First-principles data

An O atom (bonded to 2 Ga and 1 Zn; 2.97 Å from the defect) at interstitial H (charge -1; as a hydroxyl; nearest metals Ga at 2.4 Å, Zn at 2.6 Å, In at 2.6 Å, Ga at 3.0 Å and Ga at 3.1 Å) in low-density amorphous InGaZnO$_4$ (4.75 g/cm³) was studied in DFT-r2SCAN (remark: such values missed their lab check; a learned potential made the glass; metals trap two of the electrons, and in HSE06 such forms are almost never as stable as charge +1; includes a lasting rearrangement of the glass), where its ¹⁷O C_Q equals 4.78 MHz and its EFG asymmetry parameter η equals 0.67.